Relaxed structures from a DFT study of P on B's site at the As core of the 90° Shockley partial in BAs (F-43m)

They can include metastable forms and reference structures, such as a clean host or a free molecule. Learned potentials proposed many of the starting structures, and made any amorphous part.

The defect in the dipole's cell (As288B287P, charge +2), relaxed in r2SCAN:
576
Lattice="16.5858 -16.6472 0.0114 18.557 16.6472 -0.0169 0 0 13.5337" pbc="T T T"
As 17.337 -14.205 0.024
B 19.247 -13.495 0.023
As 13.299 -11.437 0.019
As 19.158 -11.424 0.016
B 15.25 -10.734 0.018
B 21.075 -10.705 0.01
As 9.286 -8.668 0.018
As 15.21 -8.653 0.014
As 21.043 -8.653 0.008
B 17.167 -7.966 0.012
As 17.181 -5.891 0.012
As 22.987 -5.922 0.004
B 24.932 -5.266 0.02
B 7.256 -5.165 0.011
B 13.267 -5.174 0.008
B 19.144 -5.206 0.009
As 24.962 -3.216 0.032
As 30.649 -3.233 0
As 7.19 -3.073 0.002
As 13.341 -3.088 0.009
As 19.219 -3.134 0.01
B 21.191 -2.455 0.001
B 3.215 -2.427 0.024
B 15.354 -2.416 0.01
As 15.566 -0.343 0.023
B 17.549 0.349 0.007
B 0.989 0.355 0.033
As 17.775 2.421 0.011
As 30.036 2.371 0.038
As 6.493 2.487 0.005
As 12.06 2.552 0.023
B 19.76 3.121 0.018
B 31.969 3.134 0.014
B 13.996 3.177 0.009
As 25.856 5.144 0.019
As 14.072 5.226 0.008
As 19.879 5.196 0.006
B 16.015 5.903 0.005
B 21.863 5.881 0.011
B 27.848 5.855 0.008
As 10.251 7.974 -0.007
As 16.05 7.963 0.006
As 21.899 7.968 0.006
B 12.19 8.634 0.014
B 17.99 8.661 0.003
B 23.866 8.667 0.019
As 12.184 10.672 0.032
As 17.975 10.731 0.001
As 23.857 10.763 0.004
B 14.106 11.368 -0.003
B 19.911 11.434 0.001
As 19.838 13.51 0.001
B 15.946 14.175 -0.005
B 26.907 -2.6 0.114
As 2.991 -0.337 0.065
B 6.743 0.393 0.077
B 25.812 3.022 0.068
B 11.603 0.569 0.296
As 27.218 -0.615 0.433
B 9.95 0.564 0.992
As 9.326 2.539 1.525
B 10.283 -5.121 1.649
As 10.304 -3.004 1.589
As 29.501 -0.564 1.554
B 7.365 5.965 1.642
As 14.424 -14.214 1.716
B 16.347 -13.498 1.715
As 16.245 -11.427 1.709
As 22.043 -11.399 1.692
B 12.266 -10.778 1.707
B 18.18 -10.73 1.706
As 12.242 -8.666 1.699
As 18.142 -8.66 1.703
As 23.933 -8.653 1.678
B 8.291 -7.957 1.709
B 14.218 -7.967 1.706
B 20.083 -7.965 1.7
B 25.875 -8.008 1.695
As 25.873 -5.98 1.706
As 14.232 -5.873 1.706
As 20.096 -5.901 1.7
As 8.291 -5.832 1.696
B 16.215 -5.195 1.705
B 22.045 -5.223 1.696
As 22.108 -3.157 1.698
As 4.243 -3.099 1.717
As 16.292 -3.116 1.708
B 29.706 -2.59 1.7
B 24.061 -2.497 1.714
B 6.2 -2.363 1.729
B 12.387 -2.353 1.682
B 18.282 -2.43 1.7
As 18.472 -0.357 1.692
As 24.23 -0.415 1.683
B 20.474 0.34 1.669
B 33.237 0.347 1.687
B 14.691 0.365 1.726
As 14.891 2.439 1.702
As 20.733 2.409 1.69
As 3.645 2.454 1.707
B 28.883 2.99 1.709
B 16.852 3.127 1.703
B 22.77 3.081 1.691
B 5.521 3.194 1.687
B 11.176 3.305 1.684
As 28.836 5.125 1.698
As 16.958 5.198 1.697
As 22.853 5.171 1.694
As 11.202 5.307 1.692
B 24.853 5.84 1.717
B 13.139 5.934 1.697
B 18.92 5.894 1.697
As 13.158 7.969 1.705
As 18.96 7.969 1.696
As 24.877 7.963 1.702
B 15.088 8.654 1.698
B 20.918 8.666 1.696
As 15.074 10.708 1.699
As 20.907 10.749 1.694
B 16.993 11.417 1.693
B 22.86 11.461 1.697
As 16.923 13.484 1.688
B 18.831 14.2 1.691
As 18.622 16.29 1.699
B 27.805 -5.329 1.756
As 27.804 -3.305 1.803
As 12.726 -0.284 1.767
B 3.966 0.376 1.768
As 26.739 2.308 1.798
As 6.034 -0.265 1.867
B 26.186 0.277 1.94
As 9.844 -0.237 3.026
B 8.35 3.276 3.247
B 9.405 -2.297 3.289
As 32.285 -0.386 3.346
B 23.296 0.302 3.344
B 30.241 0.309 3.32
As 8.331 5.297 3.312
As 17.342 -14.204 3.405
B 19.25 -13.49 3.407
As 13.29 -11.446 3.397
As 19.157 -11.426 3.398
B 15.244 -10.741 3.397
B 21.076 -10.722 3.391
As 9.282 -8.676 3.397
As 15.208 -8.659 3.395
As 21.041 -8.667 3.389
B 17.166 -7.97 3.394
B 22.972 -7.985 3.376
B 11.254 -7.949 3.385
As 17.182 -5.894 3.393
As 22.972 -5.946 3.386
As 11.259 -5.83 3.368
B 24.914 -5.322 3.391
B 13.255 -5.159 3.397
B 19.143 -5.206 3.391
B 7.308 -5.106 3.397
As 24.927 -3.304 3.397
As 30.645 -3.214 3.411
As 13.309 -3.063 3.406
As 19.219 -3.135 3.389
As 7.297 -2.97 3.392
B 3.197 -2.431 3.4
B 15.339 -2.409 3.403
B 21.183 -2.45 3.385
As 21.343 -0.375 3.371
As 2.974 -0.34 3.415
As 15.549 -0.335 3.439
B 0.998 0.357 3.392
B 11.787 0.395 3.442
B 17.558 0.351 3.408
As 17.789 2.423 3.391
As 23.706 2.361 3.41
As 29.977 2.385 3.379
As 12.022 2.48 3.371
As 6.471 2.556 3.393
B 13.97 3.142 3.39
B 19.78 3.118 3.383
B 31.936 3.121 3.379
As 25.843 5.134 3.431
As 14.059 5.207 3.388
As 19.887 5.196 3.384
B 27.84 5.844 3.394
B 16.007 5.891 3.388
B 21.872 5.883 3.383
B 10.25 5.967 3.376
As 10.251 7.99 3.388
As 16.044 7.954 3.387
As 21.91 7.975 3.383
B 12.194 8.633 3.401
B 17.985 8.655 3.386
B 23.885 8.679 3.387
As 12.19 10.663 3.423
As 17.971 10.726 3.385
As 23.886 10.791 3.382
B 14.102 11.379 3.397
B 19.906 11.429 3.383
As 19.83 13.503 3.381
B 15.941 14.178 3.378
B 26.826 -2.6 3.507
B 25.8 3.016 3.48
B 6.924 0.562 3.693
As 26.512 -0.599 3.809
B 8.569 0.556 4.401
As 24.218 -0.571 4.926
As 9.188 2.521 4.926
As 10.291 -3.003 5.039
B 33.225 0.346 5.048
B 7.373 5.952 5.029
As 14.406 -14.217 5.087
B 16.337 -13.505 5.094
As 16.24 -11.432 5.09
As 22.041 -11.391 5.09
B 12.289 -10.744 5.087
B 18.176 -10.736 5.089
As 18.137 -8.665 5.086
As 23.937 -8.656 5.065
As 12.257 -8.65 5.077
B 8.288 -7.961 5.087
B 14.226 -7.958 5.084
B 20.077 -7.974 5.081
B 25.873 -7.991 5.088
As 25.873 -5.961 5.096
As 14.24 -5.871 5.082
As 20.086 -5.915 5.082
As 8.291 -5.838 5.083
B 27.809 -5.312 5.124
B 16.221 -5.195 5.084
B 22.031 -5.246 5.077
B 10.276 -5.122 5.065
As 22.077 -3.198 5.077
As 4.224 -3.118 5.084
As 16.302 -3.119 5.085
B 24.019 -2.583 5.073
B 29.662 -2.51 5.089
B 6.158 -2.367 5.081
B 18.29 -2.429 5.082
B 12.338 -2.348 5.119
As 18.485 -0.355 5.089
As 29.483 -0.415 5.057
B 20.465 0.345 5.069
B 3.846 0.372 5.12
B 14.573 0.37 5.143
As 26.993 2.348 5.148
As 14.877 2.438 5.09
As 20.719 2.416 5.077
As 3.642 2.46 5.088
B 16.849 3.122 5.078
B 22.736 3.102 5.074
B 28.961 3.094 5.094
B 5.525 3.213 5.09
B 11.126 3.176 5.059
As 11.174 5.234 5.063
As 16.956 5.196 5.079
As 22.841 5.185 5.079
As 28.886 5.181 5.078
B 13.118 5.899 5.081
B 18.92 5.889 5.075
B 24.838 5.866 5.091
As 13.146 7.947 5.089
As 18.96 7.965 5.076
As 24.87 7.974 5.081
B 15.083 8.636 5.079
B 20.917 8.66 5.074
As 15.074 10.69 5.079
As 20.903 10.742 5.073
B 16.991 11.416 5.075
B 22.853 11.448 5.071
As 16.926 13.488 5.071
B 18.838 14.2 5.072
As 18.635 16.291 5.061
As 27.8 -3.282 5.158
As 5.799 -0.285 5.172
As 12.494 -0.26 5.24
B 27.528 0.302 5.321
As 8.675 -0.266 6.404
As 11.274 -5.85 6.748
B 9.137 -2.327 6.663
As 21.416 -0.385 6.725
As 32.362 -0.378 6.75
B 23.47 0.297 6.693
B 30.418 0.303 6.719
As 23.737 2.365 6.73
B 8.348 3.255 6.66
As 8.323 5.281 6.716
As 17.336 -14.205 6.789
B 19.247 -13.495 6.789
As 13.298 -11.436 6.779
As 19.158 -11.425 6.782
B 15.249 -10.734 6.783
B 21.075 -10.705 6.777
As 9.286 -8.668 6.779
As 15.21 -8.653 6.779
As 21.043 -8.653 6.774
B 11.261 -7.958 6.766
B 17.167 -7.966 6.778
B 22.979 -7.969 6.759
As 17.181 -5.891 6.778
As 22.987 -5.922 6.769
B 24.932 -5.267 6.787
B 7.257 -5.164 6.773
B 13.267 -5.174 6.773
B 19.144 -5.206 6.775
As 24.961 -3.218 6.795
As 30.645 -3.228 6.763
As 7.19 -3.073 6.768
As 13.341 -3.088 6.774
As 19.22 -3.133 6.775
B 21.192 -2.455 6.766
B 3.215 -2.427 6.789
B 15.354 -2.417 6.774
As 2.991 -0.337 6.831
As 15.565 -0.343 6.788
B 17.549 0.349 6.767
B 0.989 0.355 6.799
B 6.743 0.393 6.843
As 17.774 2.421 6.772
As 30.024 2.378 6.769
As 6.493 2.487 6.772
As 12.06 2.552 6.789
B 25.803 3.032 6.766
B 19.76 3.122 6.756
B 31.959 3.134 6.774
B 13.996 3.177 6.774
As 25.853 5.148 6.768
As 14.073 5.226 6.775
As 19.878 5.197 6.77
B 10.249 5.945 6.752
B 16.015 5.903 6.771
B 21.861 5.883 6.765
B 27.846 5.856 6.764
As 10.251 7.975 6.76
As 16.05 7.963 6.772
As 21.898 7.969 6.769
B 12.19 8.635 6.782
B 17.99 8.661 6.768
B 23.865 8.667 6.765
As 12.183 10.673 6.799
As 17.975 10.731 6.767
As 23.857 10.763 6.767
B 14.104 11.371 6.763
B 19.912 11.434 6.766
As 19.839 13.51 6.767
B 15.943 14.177 6.761
B 26.905 -2.599 6.874
B 11.603 0.569 7.062
As 27.215 -0.61 7.164
B 9.951 0.564 7.758
As 29.499 -0.56 8.315
As 9.326 2.54 8.292
As 23.933 -8.652 8.445
B 10.285 -5.118 8.414
As 10.305 -3.001 8.355
B 12.388 -2.352 8.448
As 24.225 -0.419 8.441
B 20.464 0.33 8.428
As 26.828 2.253 8.404
As 20.691 2.402 8.447
B 22.728 3.09 8.411
B 24.838 5.864 8.444
B 7.365 5.965 8.409
As 14.423 -14.214 8.475
B 16.346 -13.498 8.48
As 16.246 -11.427 8.474
As 22.043 -11.399 8.459
B 12.276 -10.772 8.472
B 18.18 -10.731 8.473
As 12.246 -8.662 8.463
As 18.142 -8.66 8.469
B 14.221 -7.965 8.472
B 20.083 -7.965 8.467
B 25.876 -8.007 8.463
B 8.295 -7.949 8.469
As 25.874 -5.979 8.473
As 14.232 -5.872 8.471
As 20.095 -5.902 8.466
As 8.293 -5.824 8.46
B 27.804 -5.325 8.523
B 16.215 -5.196 8.471
B 22.046 -5.226 8.463
As 22.106 -3.16 8.463
As 4.243 -3.098 8.483
As 16.29 -3.117 8.473
B 29.704 -2.585 8.465
B 24.062 -2.502 8.482
B 6.2 -2.363 8.495
B 18.279 -2.434 8.465
As 18.462 -0.361 8.456
As 12.726 -0.283 8.534
B 33.236 0.347 8.451
B 3.966 0.376 8.535
B 14.691 0.365 8.491
As 14.891 2.44 8.468
As 3.644 2.454 8.473
B 28.942 3.01 8.463
B 16.852 3.127 8.465
B 5.521 3.194 8.454
B 11.177 3.305 8.451
As 28.846 5.139 8.45
As 16.957 5.198 8.463
As 22.84 5.181 8.458
As 11.203 5.307 8.459
B 13.14 5.934 8.465
B 18.919 5.894 8.461
As 13.158 7.969 8.472
As 18.96 7.97 8.461
As 24.873 7.991 8.46
B 15.088 8.654 8.464
B 20.918 8.667 8.46
As 15.073 10.708 8.464
As 20.907 10.75 8.46
B 16.993 11.417 8.459
B 22.86 11.462 8.46
As 16.922 13.484 8.453
B 18.831 14.2 8.457
As 18.622 16.29 8.464
As 27.802 -3.298 8.567
As 6.034 -0.265 8.634
B 26.189 0.253 8.697
As 9.845 -0.236 9.793
B 8.351 3.276 10.014
B 22.972 -7.984 10.143
As 11.262 -5.822 10.135
B 9.406 -2.297 10.056
As 21.301 -0.406 10.136
As 32.29 -0.387 10.111
B 23.255 0.246 10.107
B 30.245 0.302 10.086
As 29.997 2.377 10.144
As 12.023 2.481 10.138
B 31.95 3.122 10.145
As 8.331 5.297 10.079
B 10.25 5.967 10.143
As 23.884 10.797 10.149
As 19.83 13.503 10.147
B 15.943 14.177 10.144
As 17.341 -14.204 10.171
B 19.249 -13.491 10.173
As 13.295 -11.445 10.163
As 19.157 -11.425 10.164
B 15.248 -10.741 10.164
B 21.077 -10.722 10.158
As 15.209 -8.66 10.162
As 21.041 -8.667 10.156
As 9.293 -8.642 10.164
B 17.166 -7.971 10.161
B 11.269 -7.939 10.153
As 17.179 -5.898 10.16
As 22.973 -5.945 10.153
B 24.916 -5.32 10.159
B 13.259 -5.156 10.164
B 19.139 -5.212 10.158
B 7.309 -5.104 10.164
As 24.928 -3.3 10.166
As 30.646 -3.216 10.175
As 13.309 -3.061 10.173
As 19.209 -3.145 10.156
As 7.297 -2.967 10.158
B 21.171 -2.469 10.152
B 3.198 -2.431 10.167
B 15.339 -2.409 10.17
As 2.974 -0.34 10.182
As 15.546 -0.336 10.206
B 17.555 0.35 10.175
B 0.998 0.357 10.158
B 11.788 0.395 10.209
As 23.436 2.29 10.161
As 17.778 2.423 10.158
As 6.47 2.556 10.16
B 13.971 3.142 10.158
B 19.767 3.12 10.151
As 14.06 5.207 10.155
As 19.881 5.198 10.151
As 25.856 5.345 10.188
B 16.007 5.89 10.155
B 21.866 5.887 10.15
B 27.887 5.875 10.159
As 10.251 7.99 10.154
As 16.044 7.954 10.154
As 21.907 7.98 10.15
B 12.194 8.634 10.168
B 17.985 8.655 10.153
B 23.881 8.686 10.155
As 12.19 10.665 10.189
As 17.971 10.726 10.151
B 14.103 11.378 10.162
B 19.906 11.429 10.15
B 26.829 -2.595 10.276
P 25.789 2.989 10.29
B 6.924 0.561 10.46
As 26.513 -0.589 10.584
B 8.569 0.556 11.168
As 24.21 -0.567 11.707
As 9.188 2.52 11.693
As 23.937 -8.655 11.832
As 12.262 -8.645 11.847
B 20.077 -7.975 11.849
As 20.086 -5.916 11.85
B 22.031 -5.247 11.845
B 10.279 -5.12 11.833
As 22.075 -3.2 11.846
As 10.292 -3.001 11.807
B 24.018 -2.581 11.842
B 6.158 -2.367 11.849
As 29.504 -0.433 11.828
B 20.456 0.336 11.841
B 33.227 0.345 11.816
B 11.126 3.175 11.825
As 11.174 5.234 11.83
As 16.956 5.196 11.847
As 22.833 5.192 11.846
B 13.118 5.898 11.847
B 18.919 5.89 11.846
B 7.373 5.952 11.796
As 18.959 7.966 11.844
B 15.083 8.636 11.846
B 20.917 8.66 11.845
As 15.074 10.69 11.845
As 20.903 10.742 11.841
B 16.992 11.415 11.842
B 22.853 11.448 11.842
As 16.927 13.487 11.838
B 18.839 14.2 11.839
As 18.637 16.291 11.828
As 14.41 -14.218 11.858
B 16.339 -13.505 11.862
As 16.241 -11.432 11.859
As 22.04 -11.39 11.857
B 12.299 -10.74 11.855
B 18.177 -10.736 11.857
As 18.137 -8.666 11.854
B 8.293 -7.953 11.862
B 14.23 -7.957 11.852
B 25.874 -7.99 11.854
As 25.874 -5.961 11.864
As 14.241 -5.871 11.85
As 8.292 -5.831 11.853
B 27.809 -5.311 11.89
B 16.221 -5.196 11.852
As 27.801 -3.28 11.929
As 4.223 -3.117 11.851
As 16.3 -3.12 11.853
B 29.67 -2.52 11.857
B 18.287 -2.433 11.85
B 12.339 -2.347 11.887
As 18.476 -0.359 11.86
As 5.799 -0.285 11.939
B 3.846 0.372 11.887
B 14.574 0.371 11.912
As 14.876 2.439 11.858
As 20.681 2.41 11.856
As 3.641 2.461 11.855
B 16.848 3.122 11.85
B 22.7 3.107 11.877
B 29.031 3.106 11.872
B 5.525 3.213 11.857
As 28.897 5.191 11.858
B 24.828 5.888 11.892
As 13.146 7.947 11.855
As 24.867 8 11.86
As 12.494 -0.259 12.008
B 27.561 0.251 12.122
As 27.141 2.286 12.113
As 8.675 -0.266 13.171
B 9.136 -2.327 13.431
B 8.348 3.255 13.426
B 11.262 -7.958 13.535
B 22.979 -7.968 13.527
As 11.274 -5.85 13.518
As 21.413 -0.386 13.499
As 32.367 -0.381 13.519
B 23.464 0.298 13.471
B 30.424 0.297 13.492
As 23.74 2.362 13.511
As 8.323 5.281 13.483
B 10.249 5.944 13.518
